Calculations on BeGeN2 in #33 with r2SCAN meta-GGA yield a rms displacement along one axis at 0 K (Be) of 0.057 Å, a rms displacement along one axis at 0 K (Ge) of 0.032 Å and a rms displacement along one axis at 0 K (N) of 0.047 Å.

Calculations on Sr3Fe2(SeO3)6 in R-3c with r2SCAN+U yield a rms displacement along one axis at 0 K (Sr) of 0.042 Å, a rms displacement along one axis at 0 K (Fe) of 0.041 Å, a rms displacement along one axis at 0 K (Se) of 0.040 Å and a rms displacement along one axis at 0 K (O) of 0.062 Å.

With r2SCAN meta-GGA, we obtain for B in Pnnm a rms displacement along one axis at 0 K (B) of 0.051 Å.

With r2SCAN meta-GGA, we obtain for HfPd5Si in P4/mmm a rms displacement along one axis at 0 K (Hf) of 0.030 Å, a rms displacement along one axis at 0 K (Pd) of 0.034 Å and a rms displacement along one axis at 0 K (Si) of 0.047 Å.

Calculations on YBi2O4Cl in #123 with r2SCAN meta-GGA yield a rms displacement along one axis at 0 K (Y) of 0.036 Å, a rms displacement along one axis at 0 K (Bi) of 0.030 Å, a rms displacement along one axis at 0 K (O) of 0.056 Å and a rms displacement along one axis at 0 K (Cl) of 0.065 Å.

With r2SCAN+rVV10, we obtain for half-Heusler NdPdBi a rms displacement along one axis at 0 K (Nd) of 0.034 Å, a rms displacement along one axis at 0 K (Pd) of 0.040 Å and a rms displacement along one axis at 0 K (Bi) of 0.031 Å.

With r2SCAN meta-GGA, we obtain for AgMg2F5 in #63 a rms displacement along one axis at 0 K (Ag) of 0.048 Å, a rms displacement along one axis at 0 K (Mg) of 0.051 Å and a rms displacement along one axis at 0 K (F) of 0.063 Å.

With r2SCAN meta-GGA, we obtain for Eu2IrGa3 in P63/mmc a rms displacement along one axis at 0 K (Eu) of 0.037 Å, a rms displacement along one axis at 0 K (Ir) of 0.032 Å and a rms displacement along one axis at 0 K (Ga) of 0.043 Å.

Calculations on SrMnSn in #129 with r2SCAN meta-GGA yield a rms displacement along one axis at 0 K (Sr) of 0.045 Å, a rms displacement along one axis at 0 K (Mn) of 0.050 Å and a rms displacement along one axis at 0 K (Sn) of 0.040 Å.

Calculations on BaP4Te2 in #62 with r2SCAN+rVV10 yield a rms displacement along one axis at 0 K (Ba) of 0.043 Å, a rms displacement along one axis at 0 K (P) of 0.050 Å and a rms displacement along one axis at 0 K (Te) of 0.043 Å.

Calculations on Ba2HfTiO6 in #99 with r2SCAN meta-GGA yield a rms displacement along one axis at 0 K (Ba) of 0.035 Å, a rms displacement along one axis at 0 K (Hf) of 0.027 Å, a rms displacement along one axis at 0 K (Ti) of 0.038 Å and a rms displacement along one axis at 0 K (O) of 0.058 Å.

Calculations on Ca4TiN4 in #2 with r2SCAN meta-GGA yield a rms displacement along one axis at 0 K (Ca) of 0.048 Å, a rms displacement along one axis at 0 K (Ti) of 0.037 Å and a rms displacement along one axis at 0 K (N) of 0.060 Å.

With r2SCAN meta-GGA, we obtain for Sn5O2(PO4)2 in #2 a rms displacement along one axis at 0 K (Sn) of 0.043 Å, a rms displacement along one axis at 0 K (P) of 0.045 Å and a rms displacement along one axis at 0 K (O) of 0.065 Å.

Calculations on AgScHfS4 in #74 with r2SCAN meta-GGA yield a rms displacement along one axis at 0 K (Ag) of 0.047 Å, a rms displacement along one axis at 0 K (Sc) of 0.049 Å, a rms displacement along one axis at 0 K (Hf) of 0.035 Å and a rms displacement along one axis at 0 K (S) of 0.050 Å.

With r2SCAN meta-GGA, we obtain for Hf2ZrN2 in #166 a rms displacement along one axis at 0 K (Hf) of 0.027 Å, a rms displacement along one axis at 0 K (Zr) of 0.031 Å and a rms displacement along one axis at 0 K (N) of 0.051 Å.

With r2SCAN meta-GGA, we obtain for CN in #58 a rms displacement along one axis at 0 K (C) of 0.041 Å and a rms displacement along one axis at 0 K (N) of 0.042 Å.

Calculations on Fe10O11 in #2 with r2SCAN+U yield a rms displacement along one axis at 0 K (Fe) of 0.042 Å and a rms displacement along one axis at 0 K (O) of 0.055 Å.

With r2SCAN meta-GGA, we obtain for Ag2GaAlO4 in #82 a rms displacement along one axis at 0 K (Ag) of 0.051 Å, a rms displacement along one axis at 0 K (Ga) of 0.039 Å, a rms displacement along one axis at 0 K (Al) of 0.045 Å and a rms displacement along one axis at 0 K (O) of 0.059 Å.

With r2SCAN meta-GGA, we obtain for bismuth tetroxide (BiO2) in #15 a rms displacement along one axis at 0 K (Bi) of 0.030 Å and a rms displacement along one axis at 0 K (O) of 0.060 Å.

Calculations on zinc indate (ZnIn2O4) in #62 with r2SCAN meta-GGA yield a rms displacement along one axis at 0 K (Zn) of 0.045 Å, a rms displacement along one axis at 0 K (In) of 0.034 Å and a rms displacement along one axis at 0 K (O) of 0.056 Å.

Calculations on Na2Ni(SeO4)2·2H2O in #2 with r2SCAN+U yield a rms displacement along one axis at 0 K (Na) of 0.073 Å, a rms displacement along one axis at 0 K (Ni) of 0.043 Å, a rms displacement along one axis at 0 K (H) of 0.133 Å, a rms displacement along one axis at 0 K (Se) of 0.038 Å and a rms displacement along one axis at 0 K (O) of 0.064 Å.

Calculations on Sr2(O2)F2 in #12 with r2SCAN meta-GGA yield a rms displacement along one axis at 0 K (Sr) of 0.039 Å, a rms displacement along one axis at 0 K (O) of 0.063 Å and a rms displacement along one axis at 0 K (F) of 0.065 Å.

Calculations on Mn3(BO3)2 in Pnnm with r2SCAN+U yield a rms displacement along one axis at 0 K (Mn) of 0.045 Å, a rms displacement along one axis at 0 K (B) of 0.053 Å and a rms displacement along one axis at 0 K (O) of 0.056 Å.

Calculations on SrNi(SeO4)2 in R-3 with r2SCAN+U yield a rms displacement along one axis at 0 K (Sr) of 0.050 Å, a rms displacement along one axis at 0 K (Ni) of 0.041 Å, a rms displacement along one axis at 0 K (Se) of 0.036 Å and a rms displacement along one axis at 0 K (O) of 0.062 Å.